Compound; Space group; Case; Method; Result
Hf1 Se2 Sn1 Te2; P3̄m1, no. 164; uniaxial [0001] strain of -1.2%; rev-vdW-DF2; volume per atom 29 A^3/atom
NbAl2; Pmmn; -; PBEsol; "electron-phonon mass enhancement parameter λ 0.513; electronic mean free path at T = 300 K 5.942 nm"
inverse spinel Mg₂TiO₄; Imma, no. 74; -; r2SCAN; volume per atom 11 A^3/atom
CuZnSn2Sb4; I-4; at 4.5 GPa; PBEsol; minimum optical phonon frequency ω_min at the Γ point (imaginary modes negative) 35.34 cm⁻¹